DFT results

With TASK, we obtain for Be2SnSiAs4 [I-4, No. 82] (-0.8% isotropic strain within the (110) plane) a theoretical band-gap energy of 1.16 eV.

With HSE06@PBE, we obtain for MgZnO2 [P-4m2] a theoretical band-gap energy of 3.74 eV. When Mg0.5Zn0.5O (alloy) is measured, the band gap is 4.5 eV (film, metastable solid solution).

Calculations on Sb2GeO5 [Cmc21, No. 36] with HSE06 yield a theoretical band-gap energy of 3.61 eV.

With HSE06, we obtain for kesterite-type Ag2ZnGeS4 a theoretical band-gap energy of 2.17 eV. Experiment gives Ag2ZnGeS4 (phase not stated) a band gap of 2.5 eV (powder).

Calculations on LaMnRuP2 [I-4m2, No. 119] with HSE06 yield a theoretical band-gap energy of 0.00 eV.

Calculations on Cu3Al3SeS5 [P31m, No. 157] with r2SCAN (remark: doubtful: the gap is so narrow that the bands may be crossed or inverted) yield a theoretical band-gap energy of 0.14 eV.

Calculations on Hf2AlN [C2/m, No. 12] with HISS yield a theoretical band-gap energy of 0.00 eV.

Calculations on Hg3Sb2I2 [P-1, No. 2] with HSE06+D3(BJ) yield a theoretical band-gap energy of 0.00 eV.

With r²SCAN50, we obtain for SrIn2I4 [C2/m, No. 12] a theoretical band-gap energy of 4.81 eV.

With HSE06, we obtain for Cd4N2BrI [R-3m, No. 166] a theoretical band-gap energy of 0.00 eV.

With LDA, we obtain for AuBiF4 [I41/amd, No. 141] a theoretical band-gap energy of 1.60 eV.

With GAM, we obtain for Ba3Ca2SnS6 [C2, No. 5] a theoretical band-gap energy of 2.25 eV.

Calculations on In2PSb [R3m, No. 160] with HISS yield a theoretical band-gap energy of 0.26 eV.

Calculations on MgZrCo4 [F-43m] with PBEsol yield a theoretical band-gap energy of 0.00 eV.

With HSE06, we obtain for Sr2STe [R-3m, No. 166] a theoretical band-gap energy of 2.43 eV.

With PBEsol+SOC, we obtain for Hf2Ti2CN [Cmmm] a theoretical band-gap energy of 0.00 eV.

With HSE06, we obtain for Ca2Mn3As2O2 [I-4m2, No. 119] a theoretical band-gap energy of 0.00 eV.

With OFR2, we obtain for Ti6BAs2 [P-62m, No. 189] a theoretical band-gap energy of 0.00 eV.

With HSE06, we obtain for Ti4InSnC2 [P-6m2, No. 187] a theoretical band-gap energy of 0.00 eV.

Calculations on Au2InSn3 [P-4m2, No. 115] with HSE06 yield a theoretical band-gap energy of 0.00 eV.

Calculations on potassium hydride [Pm-3m, No. 221] (constrained to the RbH lattice) with HSE06 yield a theoretical band-gap energy of 2.93 eV.

With HSE06, we obtain for CdGaSbTe [R3m] a theoretical band-gap energy of 0.72 eV.

With HSE06, we obtain for Zr2PdPtCu2In2 [P-4m2] a theoretical band-gap energy of 0.00 eV.

With LDA, we obtain for NaTe [C2/m, No. 12] (remark: doubtful: the gap is so narrow that the bands may be crossed or inverted) a theoretical band-gap energy of 0.04 eV.